First-principles data

According to HSE06 on r2SCAN geometries, an O atom (bonded to 2 Ga and 1 Zn; 3.01 Å from the defect) at interstitial H (charge -1; as H on metal; nearest metals Zn at 1.6 Å, Ga at 1.7 Å, Ga at 3.1 Å, Zn at 3.2 Å and Zn at 3.4 Å) in a-Ga-Zn-O (cation ratio Ga:Zn = 1:5) (remark: such values missed their lab check; a learned potential made the glass; usually not the lowest form at this charge) has a ¹⁷O quadrupolar coupling constant C_Q of 5.94 MHz.
At the r²SCAN level, an O atom (bonded to 2 In and 3 Zn; to 2 In and 2 Zn without the defect; 2.67 Å from the defect) at an O vacancy (charge 0; the missing O was bonded to 2 In and 2 Zn; nearest metals Zn at 1.7 Å, In at 1.8 Å, In at 2.1 Å, Zn at 2.3 Å and Zn at 3.0 Å) in a-In-Zn-O (cation ratio In:Zn = 1:1) (remark: such values missed their lab check; a learned potential made the glass) shows a ¹⁷O quadrupolar coupling constant C_Q of -1.42 MHz and an EFG asymmetry parameter η of 0.83.
At the LAK on r2SCAN geometries level, an O atom (bonded to 1 In and 2 Ga; to 2 In and 2 Ga without the defect; 2.67 Å from the defect) at interstitial H (charge +1; as a hydroxyl; nearest metals Ga at 2.5 Å, In at 2.6 Å, Zn at 2.7 Å, In at 2.8 Å and Ga at 2.8 Å) in amorphous InGaZnO_x (In/Ga/Zn molar ratio 2/3/1) (remark: such values missed their lab check; a learned potential made the glass) shows a ¹⁷O quadrupolar coupling constant C_Q of 4.73 MHz.
According to HSE06 on r2SCAN geometries, an O atom (bonded to 2 Ga and 1 Zn; 2.52 Å from the defect) at an O vacancy holding two H (charge +2; as one H on metal and a hydroxyl; the missing O was bonded to 2 Ga and 1 Zn; nearest metals Ga at 1.9 Å, Ga at 1.9 Å, Ga at 2.9 Å, Zn at 3.0 Å and Zn at 3.3 Å) in a-Ga-Zn-O (cation ratio Ga:Zn = 1:2) (remark: such values missed their lab check; a learned potential made the glass; the sign means little, as η is near 1) has a ¹⁷O quadrupolar coupling constant C_Q of 5.59 MHz.
According to r²SCAN, an O atom (bonded to 1 In, 1 Ga and 1 Zn; 3.41 Å from the defect) at interstitial H (charge +1; as a hydroxyl; nearest metals Zn at 2.6 Å, In at 2.6 Å, In at 2.7 Å, Zn at 2.9 Å and Ga at 3.2 Å) in a-InGaZnO₄ obtained at a quenching rate of 270 K ps⁻¹ (remark: such values missed their lab check; a learned potential made the glass; includes a lasting rearrangement of the glass) has a ¹⁷O quadrupolar coupling constant C_Q of 4.03 MHz and an EFG asymmetry parameter η of 0.44.
According to HSE06 on r2SCAN geometries, an O atom (bonded to 4 In; 2.72 Å from the defect) at an O vacancy holding one H (charge +1; as H on metal; the missing O was bonded to 4 In; nearest metals In at 2.2 Å, In at 2.2 Å, In at 2.5 Å, In at 2.6 Å and Ga at 3.6 Å) in amorphous In-Ga oxide (In:Ga = 2:1) (remark: such values missed their lab check; a learned potential made the glass) has a ¹⁷O quadrupolar coupling constant C_Q of -2.98 MHz.
According to HSE06 on r2SCAN geometries, an O atom (bonded to 3 Ga; 2.62 Å from the defect) at interstitial H (charge -1; as a hydroxyl; nearest metals Zn at 2.4 Å, Ga at 2.4 Å, Ga at 2.4 Å, Ga at 2.5 Å and Ga at 2.7 Å) in amorphous InGaZnO_x (In/Ga/Zn molar ratio 1/4/1) (remark: such values missed their lab check; a learned potential made the glass; metals trap two of the electrons, and in HSE06 such forms are almost never as stable as charge +1; includes a lasting rearrangement of the glass) has a ¹⁷O quadrupolar coupling constant C_Q of 6.42 MHz.
At the r²SCAN level, an O atom (bonded to 2 In, 1 Ga and 1 Zn; 3.33 Å from the defect) at interstitial H (charge -1; as H on metal; nearest metals In at 1.8 Å, Ga at 2.5 Å, Zn at 2.7 Å, In at 3.0 Å and Ga at 3.1 Å) in amorphous InGaZnO_x (In/Ga/Zn molar ratio 3/2/1) (remark: such values missed their lab check; a learned potential made the glass; usually not the lowest form at this charge) shows a ¹⁷O quadrupolar coupling constant C_Q of 3.10 MHz and an EFG asymmetry parameter η of 0.21.
At the HSE06 on r2SCAN geometries level, an O atom (bonded to 3 Ga; 3.32 Å from the defect) at interstitial H (charge +1; as a hydroxyl; nearest metals Ga at 2.4 Å, Ga at 2.5 Å, Ga at 2.7 Å, Ga at 3.0 Å and Ga at 3.5 Å) in Ga₂O₃ in the amorphous state (remark: such values missed their lab check; a learned potential made the glass; includes a lasting rearrangement of the glass) shows a ¹⁷O quadrupolar coupling constant C_Q of 5.15 MHz.
According to HSE06 on r2SCAN geometries, an O atom (bonded to 3 In; 1.73 Å from the defect) at interstitial H (charge -1; as a hydroxyl; nearest metals In at 2.7 Å, In at 2.8 Å, In at 2.8 Å, In at 3.0 Å and In at 3.0 Å) in amorphous InGaZnO_x (In/Ga/Zn molar ratio 10/1/1) (remark: such values missed their lab check; a learned potential made the glass; metals trap two of the electrons, and in HSE06 such forms are almost never as stable as charge +1; includes a lasting rearrangement of the glass) has a ¹⁷O quadrupolar coupling constant C_Q of 3.43 MHz.
At the r2SCAN with semicore states level, an O atom (bonded to 4 Zn at 1.97 to 2.00 Å) in amorphous In-Ga-Zn oxide (In:Ga:Zn = 1:3:6) (defect-free, quenched sample 7) (remark: such values missed their lab check; a learned potential made the glass) shows a ¹⁷O quadrupolar coupling constant C_Q of 1.72 MHz.
According to LAK on r2SCAN geometries, an O atom (bonded to 1 In and 2 Ga; 3.62 Å from the defect) at an O vacancy (charge 0; the missing O was bonded to 3 Ga; nearest metals Ga at 1.5 Å, Ga at 1.6 Å, Ga at 2.6 Å, In at 3.1 Å and Ga at 3.4 Å) in a-In-Ga-O (cation ratio In:Ga = 1:2) (remark: such values missed their lab check; a learned potential made the glass) has a ¹⁷O quadrupolar coupling constant C_Q of 6.05 MHz.